Calculated properties

[DFT-PBEsol] HfZr2Co3Zn3In3 (Imm2) (remark: without LO-TO splitting): top optical phonon = 231 cm⁻¹
[DFT-r2SCAN] ScBiO3 (scandium bismuth oxide) (Cc), +3% (001) biaxial strain (remark: without LO-TO splitting): top optical phonon = 639 cm⁻¹
[DFT-HSE06] In3N2As (P3m1) (remark: without LO-TO splitting): top optical phonon = 552 cm⁻¹
[DFT-PBEsol] Sr-Ir-Ga compound SrIrGa3 (I4mm) (remark: without LO-TO splitting): top optical phonon = 223 cm⁻¹